C$_{14}$H$_{4}$Se$_{12}$ (P2$_{1}$)
functional: HSE06+D3
density: 3.272 g/cc
⟨d$_{NN}$⟩: 1.490 Å
length of lattice vector a: 6.709 Å
b-axis lattice constant: 18.54 Å
c lattice constant: 9.667 Å
lattice parameter β (conventional cell): 109.1 deg

ordered HfCuSn$_{0.5}$Si$_{0.5}$As (P-4m2)
functional: PET-OMat-S (machine-learned potential)
heat of formation: -0.4 eV/atom

gamma-ZrH, under biaxial strain of +0.8% in the (001) plane
functional: PBEsol
strain energy: 0.401 meV/atom
mean in-plane stress σ$_{∥}$ (positive = tensile): 1.077 GPa

Nb$_{4}$TaC$_{4}$ (I4/m)
functional: r²SCAN
average volume per atom: 12 Å3/atom